| Crystal | Symmetry | Case | Functional | Remark | Result |
|---|---|---|---|---|---|
| ordered GeSe0.25S0.75 | P-1, No. 2 | interstitial Ru atom, an ordered alloy | r²SCAN+rVV10 with HSE06 band edges | a lower state may be missing; a charge may not be stable | E_ZPL (hole capture, initial charge -1) 0.83 eV; d_FC (hole capture, initial charge state -1) 0.51 eV |
| Mg3CdTe4 | P-43m | Pd on Cd's site, an ordered alloy | DD-RSH-CAM | - | ZPL position for electron capture by a center of charge 0 1.97 eV; Franck–Condon relaxation energy on electron trapping by the 0 charge state 0.28 eV; average vibrational quantum for electron capture by a centre of charge 0 25 meV; Huang–Rhys factor (lower bound) for electron capture in the 0 charge state 11.0; classical barrier for nonradiative electron capture in the 0 charge state 2.57 eV; PL peak position for radiative electron capture by the 0 charge state 1.69 eV |